At the SevenNet-l3i5 (machine-learned potential) level, a neutral Ge interstitial in Ge3Si7 in Cm (30-atom cell, Si-rich) shows a defect formation energy of 3.0 eV. According to rev-vdW-DF2, Pd6AlBBi in P-6 has a density of states within about 0.4 eV of the Fermi level of 0.352 states/eV per atom. At the PBEsol level, a neutral O vacancy (4-fold site) in fergusonite LaNbO4 in C2/c (24-atom cell) shows a largest shift of a host atom of 0.129 Å. At the r2SCAN+D3(BJ) level, a neutral H interstitial defect (H_i) in GeS2 (germanium disulfide) in Ibam (in-plane strain: -2.4% biaxial, plane: (001), cell size: 36 atoms, μ_Ge at the Ge-rich limit) (remark: doubtful: it includes the strain energy of another functional's geometry) shows a defect formation energy of 1.5 eV. At the r²SCAN level, a Sr atom occupying a La lattice site (SrLa) in LaCuOSe (lanthanum copper oxyselenide) in P4/nmm (with 25% strontium) shows a lattice constant a of 4.073 Å, a lattice constant c of 8.999 Å, a mean distance from the doped site to its 4 nearest neighbours of 2.461 Å and a change in volume per atom of 3.036 %. At the PBEsol level, the (100) surface of Zr2N in P42/mnm (10.7 Å film) shows a surface energy of 2.6 J/m2. According to PBEsol, a neutral Ti-on-Hf antisite (site 1 of 3) in Hf4Ti2SiGeO16 in P-4m2 (24-atom cell, from the pure elements) (remark: doubtful) has a defect formation energy of 3.0 eV. At the r2SCAN+rVV10 level, a neutral W-on-Mo antisite defect (WMo) (site 2 of 2) in Mo2WNbS8 in Pmm2 (24-atom simulation cell) shows a density of states within about 0.4 eV of the Fermi level of 0.220 states/eV per atom.